Simulation summary

Task: estimate the r2SCAN+rVV10 result for K₃TeO₃F₃ in R3, no. 146.
Answer: enthalpy of formation -2.19 eV/atom

Task: estimate the PBE result for KNaCr₂S₄ in Imma, no. 74.
Answer: enthalpy of formation -0.88 eV/atom

Q: What does r2SCAN give for Lu2Ni17 in R-3m?
A: The enthalpy of formation is -0.17 eV/atom.

Task: estimate the PBE result for ThICl₃ in I2₁3, no. 199.
Answer: enthalpy of formation -1.93 eV/atom

Q: What does PBE give for VP₂O₇ in C2/c, no. 15?
A: The enthalpy of formation is -2.18 eV/atom.

Q: What does r2SCAN give for Ta₃O₄ in P1̄, no. 2?
A: The enthalpy of formation is -2.43 eV/atom.

Task: estimate the r2SCAN+rVV10 result for Cs3BiCl6 in P42/m.
Answer: enthalpy of formation -1.98 eV/atom

Q: What does r2SCAN give for KIO3 in R3?
A: The enthalpy of formation is -0.99 eV/atom.
Measurements on KIO3 (monoclinic) find a formation enthalpy of -121.5 kcal/mol (298 K).

Q: What does r2SCAN give for BaAs₂O₆ in I4₁22, no. 98?
A: The enthalpy of formation is -1.81 eV/atom.

Task: estimate the r2SCAN+rVV10 result for β-tetraphosphorus pentasulfide.
Answer: enthalpy of formation -0.18 eV/atom
Measurements on P4S5 (P21) find a formation enthalpy of -72.8 kcal/mol, or -0.351 eV/atom (298 K).

Task: estimate the r2SCAN+rVV10 result for rubidium peroxide in Immm, no. 71.
Answer: enthalpy of formation -1.19 eV/atom
When Rb2O2 (Immm) is measured, the formation enthalpy is -478.66 kJ/mol (298 K).

Task: estimate the PBE result for Li₅NBr₂ in P4/mmm, no. 123.
Answer: enthalpy of formation -0.87 eV/atom

Task: estimate the r2SCAN result for TlSbSe2 in P21/c.
Answer: enthalpy of formation -0.39 eV/atom

Task: estimate the r2SCAN+rVV10 result for Cs2Ni2I3Br3 in P63/mmc.
Answer: enthalpy of formation -1.06 eV/atom

Q: What does r2SCAN+rVV10 give for MgCdI₄ in Cm, no. 8?
A: The enthalpy of formation is -0.91 eV/atom.

Q: What does r2SCAN give for Os₂BeB₂ in Immm, no. 71?
A: The enthalpy of formation is -0.05 eV/atom.

Q: What does r2SCAN give for La₂InSn₂ in P4/mbm, no. 127?
A: The enthalpy of formation is -0.79 eV/atom.

Q: What does r2SCAN+rVV10 give for CoO2 in Pbcn?
A: The enthalpy of formation is -1.17 eV/atom.

Task: estimate the r2SCAN+rVV10 result for NdSn₂Sb₂ in Fmmm, no. 69.
Answer: enthalpy of formation -0.53 eV/atom

Task: estimate the PBE result for ReTeS in F4̄3m, no. 216.
Answer: enthalpy of formation -0.38 eV/atom

Q: What does r2SCAN give for Sr₂MnO₂Cl₂ in I4/mmm, no. 139?
A: The enthalpy of formation is -2.65 eV/atom.

Q: What does r2SCAN give for KAg4Br5 in I-4?
A: The enthalpy of formation is -0.71 eV/atom.

Q: What does r2SCAN+rVV10 give for NaAgO₂ in Cmcm, no. 63?
A: The enthalpy of formation is -0.76 eV/atom.

Task: estimate the PBE result for hexagonal perovskite rubidium nickel chloride.
Answer: enthalpy of formation -1.23 eV/atom

Q: What does r2SCAN give for LaRu₂Zn₃ in P6/mmm, no. 191?
A: The enthalpy of formation is -0.19 eV/atom.

Q: What does r2SCAN give for potassium aluminate in P4₁2₁2, no. 92?
A: The enthalpy of formation is -2.80 eV/atom.
In the lab, KAlO2 (Pbca) shows a formation enthalpy of -1141 kJ/mol (298 K).

Q: What does r2SCAN+rVV10 give for CrAsTe₃ in R3m, no. 160?
A: The enthalpy of formation is -0.22 eV/atom.

Q: What does r2SCAN+U give for CoSbO₄ in I4₁md, no. 109 (spin-restricted)?
A: The enthalpy of formation is -1.44 eV/atom.

Task: estimate the HSE06 result for KAg3HfSe4 in P-43m.
Answer: enthalpy of formation -0.88 eV/atom

Task: estimate the HSEsol result for Li2MgGeSe4 in I-42m.
Answer: enthalpy of formation -1.02 eV/atom

Task: estimate the r2SCAN+U result for NaV₂F₆ in P4/nbm, no. 125.
Answer: enthalpy of formation -3.09 eV/atom

Q: What does HSE06+D3 give for NaPd₂O₃ in R3̄m, no. 166?
A: The enthalpy of formation is -0.75 eV/atom.